Relaxed structures from a DFT study of Ga on Si's site next to interstitial C in SiC (P63mc); 4H polytype, on the Si site with 4 C at 1.88 to 1.89 Å and the C site with 4 Si at 1.88 to 1.90 Å

They can include metastable forms, forms that only their symmetry keeps from distorting, and reference structures, such as a clean host or a free molecule. Many lattices were held, and may come from another functional. Learned potentials proposed many of the starting structures, and made any amorphous part.

A supercell with the defect (81 C, 1 Ga and 79 Si atoms, charge -1), relaxed in r2SCAN:
161
Lattice="-6.1558 10.6622 0 7.6948 -2.6655 -10.0772 -12.3116 -5.3311 0" pbc="T T T"
Si -7.79 2.663 -10.072
Si 1.636 2.657 -10.068
Si -4.868 2.634 -10.012
Si -1.288 2.638 -10.009
Ga -3.078 5.497 -10.038
C -6.156 -5.328 -8.194
C -3.082 -5.328 -8.196
C -7.686 -2.668 -8.189
C -4.612 -2.656 -8.194
C -1.538 -2.658 -8.193
C 1.54 -2.668 -8.188
C 4.615 -2.67 -8.189
C -9.233 -0.004 -8.184
C -6.164 0.001 -8.191
C -3.075 0.014 -8.196
C 0.008 0.001 -8.186
C 3.081 -0.004 -8.192
C -10.782 2.663 -8.191
C -7.721 2.659 -8.182
C -4.648 2.662 -8.156
C -1.508 2.662 -8.153
C 1.563 2.658 -8.176
C -6.161 5.333 -8.195
C 0.007 5.329 -8.185
C -3.077 5.318 -8.075
Si -4.62 -6.222 -7.566
Si -6.15 -3.552 -7.56
Si -0.001 -3.555 -7.561
Si -3.076 -3.55 -7.565
Si -7.696 -0.893 -7.554
Si -4.617 -0.876 -7.568
Si -1.538 -0.883 -7.56
Si 1.543 -0.895 -7.556
Si 4.614 -0.895 -7.565
Si -3.078 1.786 -7.566
Si -7.697 4.442 -7.567
Si 1.543 4.438 -7.553
Si -0.005 7.105 -7.555
Si -9.249 1.774 -7.549
Si -6.183 1.771 -7.535
Si 0.025 1.768 -7.531
Si 3.092 1.769 -7.549
Si -4.624 4.449 -7.54
Si -1.533 4.448 -7.536
Si -3.079 7.101 -7.535
C -7.705 -6.225 -5.681
C -9.229 -3.56 -5.659
C -6.153 -3.553 -5.673
C -3.079 -3.552 -5.676
C -10.77 -0.891 -5.656
C -7.696 -0.892 -5.66
C -4.618 -0.87 -5.683
C -1.541 -0.888 -5.666
C 1.536 -0.891 -5.662
C -12.315 1.777 -5.657
C -9.241 1.776 -5.655
C -6.168 1.776 -5.653
C -3.077 1.787 -5.67
C -10.775 4.438 -5.682
C -7.689 4.44 -5.682
C -6.156 7.106 -5.666
C 0.01 1.772 -5.645
C -4.626 4.439 -5.647
C -1.526 4.441 -5.643
C -3.08 7.116 -5.644
Si -6.163 -5.342 -5.064
Si -4.615 -2.644 -5.06
Si -9.229 5.322 -5.065
Si -10.765 -2.668 -5.03
Si -7.691 -2.673 -5.034
Si -1.54 -2.671 -5.04
Si -12.306 0.002 -5.03
Si -9.232 -0.001 -5.032
Si -6.158 0.002 -5.035
Si -3.078 0.008 -5.044
Si -0.001 -0.006 -5.033
Si 3.077 -0.006 -5.036
Si -13.854 2.67 -5.033
Si -10.776 2.671 -5.034
Si -7.7 2.671 -5.035
Si -4.621 2.666 -5.035
Si -1.534 2.667 -5.033
Si -6.158 5.329 -5.034
Si -3.077 5.33 -5.039
Si -4.62 7.996 -5.033
C -9.24 -5.333 -3.153
C -7.7 -2.673 -3.152
C -4.617 -2.601 -3.199
C -6.161 0.009 -3.157
C -3.074 0.01 -3.163
C -12.32 5.313 -3.209
C -9.229 5.314 -3.207
C -7.692 7.988 -3.156
C -10.773 -2.665 -3.145
C -12.305 0.006 -3.144
C -9.232 0.002 -3.145
C -0.006 -0.005 -3.149
C -13.853 2.667 -3.146
C -10.773 2.67 -3.142
C -7.694 2.672 -3.15
C -4.613 2.663 -3.148
C -1.534 2.668 -3.148
C -6.154 5.331 -3.15
C -3.072 5.329 -3.15
C -4.619 7.994 -3.147
Si -10.774 6.305 -2.6
Si -7.685 -4.45 -2.51
Si -10.78 -4.446 -2.519
Si -12.31 -1.771 -2.518
Si -9.233 -1.778 -2.515
Si -6.167 -1.775 -2.521
Si -3.065 -1.775 -2.524
Si -13.847 0.891 -2.52
Si -10.768 0.899 -2.515
Si -7.691 0.897 -2.52
Si -4.616 0.882 -2.523
Si -1.542 0.892 -2.52
Si -15.394 3.556 -2.519
Si -12.313 3.573 -2.531
Si -9.231 3.576 -2.532
Si -6.151 3.557 -2.521
Si -3.075 3.553 -2.52
Si -7.706 6.212 -2.509
Si -4.611 6.215 -2.519
Si -6.158 8.878 -2.515
C -11.444 6.33 -0.857
C -10.094 6.341 -0.858
C -6.277 -1.701 -0.665
C -9.109 8.96 -0.664
C -10.831 -4.432 -0.626
C -12.315 -1.755 -0.626
C -9.269 -1.758 -0.624
C -13.836 0.889 -0.626
C -10.768 0.923 -0.622
C -7.705 0.916 -0.625
C -4.617 0.88 -0.625
C -1.539 0.919 -0.626
C -6.134 3.549 -0.623
C -15.398 3.554 -0.624
C -12.337 3.563 -0.624
C -9.207 3.572 -0.624
C -3.073 3.554 -0.625
C -14.022 6.222 -0.613
C -7.52 6.218 -0.61
C -4.555 6.218 -0.624
C -6.127 8.89 -0.622
Si -13.845 -2.65 -0.004
Si -10.791 -2.656 -0.005
Si -7.734 -2.653 -0.012
Si -15.359 -0.004 -0.001
Si -12.299 0.018 -0.004
Si -9.239 0.018 -0.005
Si -6.181 0.018 -0.006
Si -3.057 0.018 -0.006
Si -0.026 0.003 -0.003
Si -16.917 2.66 0
Si -13.864 2.659 -0.004
Si -10.769 2.708 -0.003
Si -7.682 2.669 -0.001
Si -4.607 2.654 -0.004
Si -7.657 8.001 -0.006
